Computed values

[DFT (PBE)] CdCl3K (Pnma, no. 62): cell length a = 9.043 Å, b-axis length = 4.060 Å, lattice constant c = 14.77 Å, theoretical density = 3.159 g/cm³, avg. NN distance rNN = 2.734 Å, closest atom–atom distance = 2.535 Å [observed: density 3.33 g/cm³ (E24)]
[DFT (PBEsol)] wulfenite (MoO4Pb) (I41/a, no. 88): cell length a = 5.429 Å, lattice constant c = 11.96 Å, theoretical density = 6.917 g/cm³, avg. NN distance rNN = 1.915 Å, average distance from Mo to its 4 nearest neighbors = 1.780 Å [observed: a = 5.41, c = 12.08 Å, density 6.8 g/cm³ (wulfenite, specific gravity)]
[DFT (r2SCAN)] Ir2NiRuSi8 (Cmmm, no. 65): cell length a = 7.943 Å, b-axis length = 11.17 Å, lattice constant c = 3.946 Å
[DFT (PBEsol)] Hf4CN2 (Cmme): cell length a = 6.397 Å, b-axis length = 9.104 Å, lattice constant c = 6.396 Å
[DFT (PBEsol)] HgSSeZn (P3m1, no. 156), gallium at the zinc position (Ga_Zn), on 1 of 9 sublattice sites: cell length a = 4.046 Å, lattice constant c = 6.792 Å, mean distance between the dopant and its 4 nearest neighbours = 2.453 Å, relative change in volume per atom = 1.209 %
[DFT (PBEsol)] CuNaO (I4/mmm, no. 139), cobalt at the copper position (Co_Cu), on 1 of 12 sublattice sites: cell length a = 8.730 Å, lattice constant c = 4.706 Å, mean distance between the dopant and its 2 nearest neighbours = 1.768 Å, relative change in volume per atom = -0.149 %
[DFT (PBEsol)] CoNiSi4 (P4/nmm, no. 129): cell length a = 3.773 Å, lattice constant c = 10.74 Å, theoretical density = 4.994 g/cm³, avg. NN distance rNN = 2.297 Å, closest atom–atom distance = 2.280 Å
[DFT (r2SCAN)] Li2Pd4SnZn (R-3m, no. 166), silver at the zinc position (Ag_Zn), on 1 of 4 sublattice sites: cell length a = 4.372 Å, lattice constant c = 21.34 Å, mean distance between the dopant and its 8 nearest neighbours = 2.742 Å, relative change in volume per atom = 1.309 %